Calculated properties

Calculations on SrFe(SeO4)2 (P-1, No. 2) with r2SCAN+U yield a stiffness matrix element C24 of 11.0 GPa, a stiffness matrix element C25 of -2.5 GPa, a stiffness matrix element C26 of 1.4 GPa, a stiffness matrix element C34 of -0.2 GPa, a stiffness matrix element C35 of -0.2 GPa and a stiffness matrix element C36 of 0.4 GPa. Calculations on Ni3PtGa3Al (R3, No. 146) with r2SCAN yield a stiffness matrix element C15 of 0.3 GPa.